Simulation summary

FeTi5O12 (F222) by r²SCAN+U => atomic volume 11.4 A^3/atom
aluminum chromium oxide (AlCrO2) (R-3m, #166), (01-18) surface plane by DFT (r2SCAN) => γ_surf 1.78 J m⁻²
barium rhenium oxide (BaReO3) (Pm-3m, #221) by hybrid DFT (HSE06) => atomic volume 13.1 A^3/atom
tin germanide (SnGe) (Pmma, #51), (001) surface plane by DFT (r2SCAN) => γ_surf 0.74 J m⁻²
YAuF6 (C2) by DFT (r2SCAN) => atomic volume 13.7 A^3/atom
lead yttrium fluoride (PbYF7) (P21, #4) by DFT (r2SCAN) => mass per unit volume 5.10 g/cm3, decomposition energy ΔE_d (compound minus competing phases) 5 meV/atom, cohesive energy (E_coh) 4.60 eV atom⁻¹
CrSi2O5 (C2/m) by r²SCAN+U+rVV10 => mass per unit volume 2.69 g/cm3, decomposition energy ΔE_d (compound minus competing phases) 85 meV/atom
Mg2TiNbO5N (P1) by DFT (r2SCAN) => mass per unit volume 4.39 g/cm3, decomposition energy ΔE_d (compound minus competing phases) 80 meV/atom, cohesive energy (E_coh) 6.09 eV atom⁻¹
GaGe2Sb (I-42d, #122), (112) surface plane by r²SCAN+rVV10 => γ_surf 0.79 J m⁻²
ZrTi2Nb (P4/mmm) by DFT (r2SCAN) => maximum local magnetic moment 1.29 μ_B, volume magnetization μ_0M 0.00 T, absolute spin polarisation at the Fermi level 0.00 %, energy of the lowest non-ferromagnetic order relative to the ferromagnetic state -103 meV per magnetic atom
Sc2Mo3Mn4Al3C6 (P-62m) by DFT (r2SCAN) => maximum local magnetic moment 2.51 μ_B, volume magnetization μ_0M 0.00 T, absolute spin polarisation at the Fermi level 0.00 %, energy of the lowest non-ferromagnetic order relative to the ferromagnetic state -55 meV per magnetic atom
CuO3Si (P21/m, #11) by r²SCAN+U => E_form -2.17 eV atom⁻¹